Calculated properties

Compound & Space group & Case & Method & Remark & Result \\
\hline
interstitial O near the interface of monoclinic ZrO2(001) on amorphous SiO2 & - & 3.6 Å into the monoclinic ZrO2 from interface 1, bonded to 1 O + 3 Zr at charge +2, bonded to 3 Zr at charge -2 & HSE06 & one site in one model; a metastable level; its depth differs with its charge; this method missed its lab check; includes rebonding & mass-weighted displacement ΔQ between the charge states (+2/+1) 9.6 amu^½ Å \\
GaN & - & Sc–Li complex (Sc(Ga)–Li(Ga)), total magnetic moment 1 μB for q = -1 and 0 μB for q = -2 & DD-r2SCAN & - & mass-weighted displacement ΔQ between the charge states (-1/-2) 1.82 amu^½ Å; largest displacement of an atom between the charge states (-1/-2) 0.20 Å \\
zinc-blende Si0.5Ge0.5 & - & H–Ga complex (H(i)–Ga(Si)), ordered alloy, total magnetic moment 1 μB for q = -1 and 0 μB for q = -2, metastable configuration for q = -1 & HSE06 & one charge is never the lowest (negative U); the pair isn't bound at some charges; depends on the cell's size & mass-weighted displacement ΔQ between the charge states (-1/-2) 1.67 amu^½ Å; largest displacement of an atom between the charge states (-1/-2) 0.15 Å \\
diamond cubic Si & Fd-3m & interstitial C next to interstitial N, net spin 1 μB at charge 0 and 0 μB at charge -1 & HSE06 & - & mass-weighted displacement ΔQ between the charge states (0/-1) 0.76 amu^½ Å; largest displacement of an atom between the charge states (0/-1) 0.05 Å \\
α-quartz SiO2 & P3221 & C on O's site next to interstitial K, net spin 1 μB at charge 0 and 0 μB at charge -1 & HSE06 & - & mass-weighted displacement ΔQ between the charge states (0/-1) 1.59 amu^½ Å; largest displacement of an atom between the charge states (0/-1) 0.10 Å \\
rutile (TiO2) & - & Co at the Ti position (Co(Ti)), total magnetic moment 4 μB for q = -1 and 3 μB for q = -2 & HISS & the spin is unsure; depends on the cell's size & mass-weighted displacement ΔQ between the charge states (-1/-2) 1.06 amu^½ Å; largest displacement of an atom between the charge states (-1/-2) 0.08 Å \\
GaP & - & As at the Ga position (As(Ga)), total magnetic moment 1 μB for q = +1 and 0 μB for q = 0 & HISS & - & mass-weighted displacement ΔQ between the charge states (+1/0) 1.35 amu^½ Å; largest displacement of an atom between the charge states (+1/0) 0.09 Å \\
4H-SiC & No. 186 & Mg–B complex (Mg(Si)–B(C)), C k site and Si k site, total magnetization 2 μB at defect charge +1 and 1 μB at 0, relaxed to a metastable local minimum at charge 0 & HSE06 & one charge is never the lowest (negative U) & mass-weighted displacement ΔQ between the charge states (+1/0) 1.01 amu^½ Å; largest displacement of an atom between the charge states (+1/0) 0.09 Å \\
MgO & - & C at the O position (C(O)), total magnetic moment 0 μB for q = +6 and 1 μB for q = +5 & HISS & it has rearranged away from the named sites; one charge is never the lowest (negative U); an unsure charge correction & mass-weighted displacement ΔQ between the charge states (+6/+5) 1.95 amu^½ Å; largest displacement of an atom between the charge states (+6/+5) 0.22 Å \\
baddeleyite (ZrO2) & - & C at the O position (C(O)), 3-fold Zr-coordinated O site, mean distance 2.09 Å, total magnetic moment 2 μB for q = +2 and 1 μB for q = +1, metastable configuration for q = +2 & HSE06 & one charge is never the lowest (negative U) & mass-weighted displacement ΔQ between the charge states (+2/+1) 2.15 amu^½ Å; largest displacement of an atom between the charge states (+2/+1) 0.13 Å \\
O interstitial defect in the vicinity of the monoclinic HfO2(001)/a-SiO2 interface & - & 2.1 Å into the monoclinic HfO2 from interface 1, bonded to 1 O at charge +2, bonded to 1 Hf + 2 Si at charge -2 & HSE06 & one site in one model; includes a wider rearrangement of the stack; the defect moves or rebonds away from this site; not converged with the cell's size; this method missed its lab check; includes rebonding & mass-weighted displacement ΔQ between the charge states (0/-2) 29.5 amu^½ Å \\
tetragonal SrTiO3 & - & Cu at the Ti position (Cu(Ti)), total magnetic moment 2 μB for q = -1 and 1 μB for q = -2 & HSE06 & depends on the cell's size; may include a distortion of the host itself & mass-weighted displacement ΔQ between the charge states (-1/-2) 2.46 amu^½ Å; largest displacement of an atom between the charge states (-1/-2) 0.18 Å \\
vacant O site near the boundary between Al2SiO5 and GaN(0001) & - & 3.7 Å into amorphous Al2SiO5 from interface 2 (N face, (000-1), of GaN against Al2SiO5), site bonded to 1 Al + 1 Si & HSE06 & one site in one model; a metastable level; includes a wider rearrangement of the stack; not converged with the cell's size; this method missed its lab check; includes rebonding & mass-weighted displacement ΔQ between the charge states (+1/0) 17.6 amu^½ Å \\
missing arsenic atom near the interface of In0.5Al0.5As coherently grown on In0.5Ga0.5As(001) & - & in the In0.5Al0.5As, 2.2 Å away from interface 1, site bonded to 2 aluminum and 2 indium atoms & HSE06 & one site in one model; one charge is only metastable; this method missed its lab check; includes rebonding & mass-weighted displacement ΔQ between the charge states (+1/-1) 14.6 amu^½ Å \\
cubic Y2O3 & Ia-3 & Si on Y's site, on the Y site with 6 O neighbours at a mean 2.28 Å, net spin 0 μB at charge -1 and 1 μB at charge -2, in a metastable form at charge -2 & HSE06 & it has rearranged away from the named sites & mass-weighted displacement ΔQ between the charge states (-1/-2) 2.82 amu^½ Å; largest displacement of an atom between the charge states (-1/-2) 0.14 Å \\
interstitial O near the interface of amorphous ZrO2 on amorphous Al2O3 & - & 2.7 Å into the amorphous ZrO2 from interface 1, bonded to 1 Al + 1 O at charge +2, bonded to 3 Al at charge -2 & HSE06 & one site in one model; includes a wider rearrangement of the stack; the defect moves or rebonds away from this site; not converged with the cell's size; its depth differs with its charge; this method missed its lab check; includes rebonding & mass-weighted displacement ΔQ between the charge states (0/-2) 25.1 amu^½ Å \\
AlN & - & Na at the Al position (Na(Al)), total magnetic moment 3 μB for q = +1 and 2 μB for q = 0 & HSE06 & the spin is unsure & mass-weighted displacement ΔQ between the charge states (+1/0) 1.20 amu^½ Å; largest displacement of an atom between the charge states (+1/0) 0.10 Å \\
monoclinic HfO2 & - & oxygen–hafnium divacancy (V(O)–V(Hf)), 3-coordinate O site, mean O–Hf bond length 2.08 Å, spin-only moments 2 μB (charge +2) and 1 μB (charge +1) & DD-r2SCAN & - & mass-weighted displacement ΔQ between the charge states (+2/+1) 3.17 amu^½ Å; largest displacement of an atom between the charge states (+2/+1) 0.20 Å \\
beta-Si3N4 & - & Ti–Mg complex (Ti(Si)–Mg(Si)), total magnetic moment 0 μB for q = 0 and 1 μB for q = -1, metastable configuration at q = -1 & HISS & - & mass-weighted displacement ΔQ between the charge states (0/-1) 3.67 amu^½ Å; largest displacement of an atom between the charge states (0/-1) 0.66 Å \\
rhombohedral LaAlO3 & No. 167 & Sr at the La position (Sr(La)), total magnetic moment 2 μB for q = +1 and 1 μB for q = 0 & DD-r2SCAN & - & mass-weighted displacement ΔQ between the charge states (+1/0) 2.61 amu^½ Å; largest displacement of an atom between the charge states (+1/0) 0.10 Å \\
cubic BAs & No. 216 & Mn at the B position (Mn(B)), total magnetic moment 4 μB for q = 0 and 5 μB for q = -1 & HSE06 & - & mass-weighted displacement ΔQ between the charge states (0/-1) 1.29 amu^½ Å; largest displacement of an atom between the charge states (0/-1) 0.06 Å \\
InGaZnO4 & No. 10 & vacancy–Si complex (V(Ga)–Si(Ga)), ordered cation arrangement, net magnetization 1 μB (q = -1), 0 μB (q = -2), local-minimum rather than ground-state structure for q = -1 & r²SCAN & one charge is never the lowest (negative U) & mass-weighted displacement ΔQ between the charge states (-1/-2) 1.53 amu^½ Å; largest displacement of an atom between the charge states (-1/-2) 0.08 Å \\
interstitial H near the interface of nitrided SiO2 on the polar faces of 4H-SiC & - & 0.2 Å into the amorphous SiO2 from interface 2, the C face, (000-1), of 4H-SiC against nitrided SiO2, bonded to 1 N at charge +1, bonded to 1 C at charge -1 & HSE06 & one site in one model; a metastable level; includes a wider rearrangement of the stack; its rebonding leaves an atom further out short of a bond; this method missed its lab check; includes rebonding & mass-weighted displacement ΔQ between the charge states (+1/0) 11.7 amu^½ Å \\
GaAs & - & Na at the Ga position (Na(Ga)), total magnetic moment 0 μB for q = 0 and 1 μB for q = -1 & DD-r2SCAN & the spin is unsure; may be a broken-symmetry spin state & mass-weighted displacement ΔQ between the charge states (0/-1) 4.37 amu^½ Å; largest displacement of an atom between the charge states (0/-1) 0.37 Å \\